{"formula": "α-quartz SiO₂", "case": "H-P pair (Hᵢ–P_Si), charge 0, C1 symmetry, atom: the defect's P, with 1 H and 4 O as neighbours", "xc": "r2SCAN", "on-site force constant along the stiffest axis (all other atoms fixed) [eV/Å²]": 51.8, "on-site force constant along the intermediate principal axis (all other atoms fixed) [eV/Å²]": 49.9, "on-site IFC (softest axis, other atoms fixed) [eV/Å²]": 48.0}
{"formula": "4H-SiC", "sg": "P6₃mc, no. 186", "case": "F-Al pair (Fᵢ–Al_Si), 4H polytype, charge 0, Cs symmetry, atom: the defect's F, with 1 C and 1 Al as neighbours", "xc": "r2SCAN", "on-site force constant along the stiffest axis (all other atoms fixed) [eV/Å²]": 43.5, "on-site force constant along the intermediate principal axis (all other atoms fixed) [eV/Å²]": 4.90, "on-site IFC (softest axis, other atoms fixed) [eV/Å²]": 1.43}
{"formula": "diamond cubic Si", "sg": "Fd-3m", "case": "N on Si's site, charge -1, C3v symmetry, atom: the defect's N, with 3 Si as neighbours", "xc": "r2SCAN", "on-site force constant along the stiffest axis (all other atoms fixed) [eV/Å²]": 19.8, "on-site force constant along the intermediate principal axis (all other atoms fixed) [eV/Å²]": 19.2, "on-site IFC (softest axis, other atoms fixed) [eV/Å²]": 4.13}